First-principles data

crystal & system & functional & remark & result \\
\hline
amorphous In-Ga-Zn oxide (In:Ga:Zn = 10:1:1) & O atom (of those within 4 Å) whose 1s level changes most at an O vacancy (charge 0) & r²SCAN with a full core hole & such values missed their lab check; a learned potential made the glass; some sites may ionize in a larger cell; some sites aren't minima in HSE06; some sites include a lasting rearrangement of the glass & mean O K-edge absorption onset over 26 sites (cross-section threshold 0.25 Mb, 1 eV broadening, calibrated to the measured ZnO peak) 531.29 eV; lower end of the range of oxygen K-edge onsets across 26 sites (defined at 0.25 Mb, 1 eV spectral broadening, energy axis calibrated with the measured ZnO peak) 530.70 eV; upper end of the range of oxygen K-edge onsets across 26 sites (defined at 0.25 Mb, 1 eV spectral broadening, energy axis calibrated with the measured ZnO peak) 532.14 eV; O K-edge NEXAFS onset scatter (1σ, N = 26 sites) 0.33 eV; average O K-edge XAS onset for the 4 atoms with 2 In and 1 Ga nearest neighbors (σ$_{abs}$ = 0.25 Mb, 1 eV broadening, calibrated against the measured peak of ZnO) 531.52 eV; photon energy at which the O K-edge absorption cross-section rises to 0.25 Mb (mean of the 6 sites where the absorber is bonded to 3 In, 1 eV broadening, calibrated on the experimental ZnO peak) 531.02 eV \\
amorphous indium gallium oxide with an atomic In:Ga ratio of 1:5 & O atom (neighbours Ga at 1.89 Å (which has 4 O), Ga at 1.95 Å (5 O), In at 2.31 Å (6 O), In at 2.57 Å (6 O)), defect-free, melt-quenched sample 7, broadened by 1 eV, energy scale aligned to the experimental peak of ZnO & r²SCAN with a full core hole & such values missed their lab check; a learned potential made the glass & O K-edge onset energy (σ = 0.25 Mb) 532.35 eV; absorption-weighted mean photon energy ⟨E⟩ at the O K edge from 528 to 548 eV 538.57 eV; oxygen K-edge absorption peak energy (1st of 3 peaks) 533.6 eV; O K-edge photoabsorption peak location (no. 2 of 3) 540.5 eV; energy of the 3rd of 3 peaks in the O K-edge XAS spectrum 544.5 eV \\
amorphous phase of In-Ga-Zn-O with 3:1:1 cation stoichiometry & O atom (neighbours In at 2.00 Å (which has 5 O), In at 2.02 Å (5 O), In at 2.07 Å (6 O)), defect-free, melt-quenched sample 7, broadened by 1 eV, energy scale aligned to the experimental peak of ZnO & r²SCAN with a full core hole & such values missed their lab check; a learned potential made the glass & O K-edge onset energy (σ = 0.25 Mb) 531.33 eV; absorption-weighted mean photon energy ⟨E⟩ at the O K edge from 528 to 548 eV 538.73 eV; oxygen K-edge absorption peak energy (1st of 2 peaks) 533.1 eV; O K-edge photoabsorption peak location (no. 2 of 2) 539.7 eV \\
amorphous Ga-Zn oxide (Ga:Zn = 1:5) & O atom (neighbours Zn at 1.84 Å (which has 4 O), Zn at 1.92 Å (4 O), Zn at 1.92 Å (4 O)), defect-free, quenched sample 4, 1 eV broadening, energy scale calibrated to ZnO's measured peak & r²SCAN with a full core hole & such values missed their lab check; a learned potential made the glass & O K-edge onset energy (σ = 0.25 Mb) 531.75 eV; absorption-weighted mean photon energy ⟨E⟩ at the O K edge from 528 to 548 eV 538.66 eV; oxygen K-edge absorption peak energy (1st of 4 peaks) 533.9 eV; O K-edge photoabsorption peak location (no. 2 of 4) 535.5 eV; energy of the 3rd of 4 peaks in the O K-edge XAS spectrum 543.0 eV; 4th peak energy in O K-XANES (of 4 peaks) 547.0 eV \\
amorphous phase of In-Ga-Zn-O with 1:2:1 cation stoichiometry & O atom (of a hydroxyl; neighbours Ga at 1.88 Å (which has 4 O), In at 2.21 Å (6 O); H at 1.000 Å; 1.0 Å from the defect) at interstitial H (charge +1; as a hydroxyl; nearest metals Ga at 2.3 Å, In at 2.6 Å, Ga at 2.8 Å, Ga at 2.8 Å and Ga at 2.9 Å), convolved with a 1 eV broadening function, energies calibrated on the observed peak of ZnO & r²SCAN with a full core hole & such values missed their lab check; a learned potential made the glass & O K-edge onset energy (σ = 0.25 Mb) 533.70 eV; absorption-weighted mean photon energy ⟨E⟩ at the O K edge from 528 to 548 eV 539.35 eV; oxygen K-edge absorption peak energy (1st of 3 peaks) 535.5 eV; O K-edge photoabsorption peak location (no. 2 of 3) 537.7 eV; energy of the 3rd of 3 peaks in the O K-edge XAS spectrum 539.9 eV \\
amorphous indium zinc oxide with an atomic In:Zn ratio of 2:1 & O atom (neighbours Zn at 2.05 Å (which has 5 O), In at 2.07 Å (5 O), In at 2.20 Å (5 O), In at 2.38 Å (6 O); 3.78 Å from the defect) at an O vacancy (charge 0; the missing O was bonded to 3 In and 1 Zn; nearest metals Zn at 1.8 Å, In at 1.8 Å, In at 2.5 Å, In at 2.7 Å and Zn at 3.8 Å), convolved with a 1 eV broadening function, energies calibrated on the observed peak of ZnO & r²SCAN with half a core hole & such values missed their lab check; a learned potential made the glass & O K-edge onset energy (σ = 0.25 Mb) 530.96 eV; absorption-weighted mean photon energy ⟨E⟩ at the O K edge from 528 to 548 eV 538.10 eV; oxygen K-edge absorption peak energy (1st of 3 peaks) 534.8 eV; O K-edge photoabsorption peak location (no. 2 of 3) 537.7 eV; energy of the 3rd of 3 peaks in the O K-edge XAS spectrum 539.5 eV \\
amorphous In-Ga oxide (In:Ga = 3:1) & O atom (neighbours Ga at 1.87 Å (which has 4 O), In at 2.19 Å (6 O), In at 2.33 Å (6 O), In at 2.46 Å (7 O)), defect-free, quenched sample 7, 1 eV broadening, energy scale calibrated to ZnO's measured peak & r²SCAN with half a core hole & such values missed their lab check; a learned potential made the glass & O K-edge onset energy (σ = 0.25 Mb) 531.90 eV; absorption-weighted mean photon energy ⟨E⟩ at the O K edge from 528 to 548 eV 538.41 eV; oxygen K-edge absorption peak energy (1st of 3 peaks) 534.0 eV; O K-edge photoabsorption peak location (no. 2 of 3) 538.6 eV; energy of the 3rd of 3 peaks in the O K-edge XAS spectrum 543.2 eV \\
low-density non-crystalline InGaZnO$_4$ (mass density 4.75 g/cm³) & O atom (neighbours Zn at 1.84 Å (which has 3 O), Ga at 1.86 Å (4 O), Zn at 2.00 Å (4 O)), defect-free, melt-quenched sample 8, broadened by 1 eV, energy scale aligned to the experimental peak of ZnO & LAK with a full core hole on r²SCAN geometries & such values missed their lab check; a learned potential made the glass & O K-edge onset energy (σ = 0.25 Mb) 531.80 eV; absorption-weighted mean photon energy ⟨E⟩ at the O K edge from 528 to 548 eV 538.38 eV; oxygen K-edge absorption peak energy (1st of 4 peaks) 534.5 eV; O K-edge photoabsorption peak location (no. 2 of 4) 538.8 eV; energy of the 3rd of 4 peaks in the O K-edge XAS spectrum 542.4 eV; 4th peak energy in O K-XANES (of 4 peaks) 546.8 eV \\
amorphous phase of In-Ga-Zn-O with 3:2:1 cation stoichiometry & O atom (neighbours In at 2.03 Å (which has 5 O), In at 2.07 Å (6 O), In at 2.09 Å (5 O)), defect-free, melt-quenched sample 1, broadened by 1 eV, energy scale aligned to the experimental peak of ZnO & r²SCAN with a full core hole & such values missed their lab check; a learned potential made the glass & O K-edge onset energy (σ = 0.25 Mb) 530.86 eV; absorption-weighted mean photon energy ⟨E⟩ at the O K edge from 528 to 548 eV 538.54 eV; oxygen K-edge absorption peak energy (1st of 3 peaks) 532.6 eV; O K-edge photoabsorption peak location (no. 2 of 3) 538.0 eV; energy of the 3rd of 3 peaks in the O K-edge XAS spectrum 541.0 eV \\
amorphous gallium zinc oxide with an atomic Ga:Zn ratio of 2:1 & O atom (of a hydroxyl; neighbours Ga at 1.95 Å (which has 5 O), Zn at 2.10 Å (4 O), Zn at 2.10 Å (5 O); H at 1.000 Å; 1.0 Å from the defect) at interstitial H (charge +1; as a hydroxyl; nearest metals Ga at 2.4 Å, Zn at 2.5 Å, Zn at 2.5 Å, Ga at 2.7 Å and Ga at 2.8 Å), convolved with a 1 eV broadening function, energies calibrated on the observed peak of ZnO & LAK with a full core hole on r²SCAN geometries & such values missed their lab check; a learned potential made the glass & O K-edge onset energy (σ = 0.25 Mb) 534.27 eV; absorption-weighted mean photon energy ⟨E⟩ at the O K edge from 528 to 548 eV 539.41 eV; photon energy hν of the single maximum in the O K-edge photoabsorption cross-section 538.6 eV \\
amorphous gallium zinc oxide with an atomic Ga:Zn ratio of 1:1 & O atom (neighbours Ga at 1.81 Å (which has 4 O), Ga at 1.83 Å (4 O), Zn at 2.04 Å (4 O); 2.28 Å from the defect) at an O vacancy (charge +2; the missing O was bonded to 1 Ga and 3 Zn; nearest metals Zn at 2.0 Å, Zn at 2.3 Å, Zn at 2.5 Å, Ga at 3.2 Å and Ga at 3.2 Å), convolved with a 1 eV broadening function, energies calibrated on the observed peak of ZnO & r²SCAN with half a core hole & such values missed their lab check; a learned potential made the glass; includes a lasting rearrangement of the glass & O K-edge onset energy (σ = 0.25 Mb) 532.14 eV; absorption-weighted mean photon energy ⟨E⟩ at the O K edge from 528 to 548 eV 539.32 eV; oxygen K-edge absorption peak energy (1st of 4 peaks) 536.2 eV; O K-edge photoabsorption peak location (no. 2 of 4) 538.2 eV; energy of the 3rd of 4 peaks in the O K-edge XAS spectrum 540.8 eV; 4th peak energy in O K-XANES (of 4 peaks) 544.7 eV \\
amorphous In-Zn oxide (In:Zn = 5:1) & O atom (neighbours In at 2.05 Å (which has 5 O), In at 2.21 Å (6 O), In at 2.21 Å (5 O)), defect-free, quenched sample 7, 1 eV broadening, energy scale calibrated to ZnO's measured peak & r²SCAN with a full core hole & such values missed their lab check; a learned potential made the glass & O K-edge onset energy (σ = 0.25 Mb) 530.96 eV; absorption-weighted mean photon energy ⟨E⟩ at the O K edge from 528 to 548 eV 538.03 eV; oxygen K-edge absorption peak energy (1st of 4 peaks) 532.9 eV; O K-edge photoabsorption peak location (no. 2 of 4) 536.3 eV; energy of the 3rd of 4 peaks in the O K-edge XAS spectrum 538.5 eV; 4th peak energy in O K-XANES (of 4 peaks) 539.9 eV \\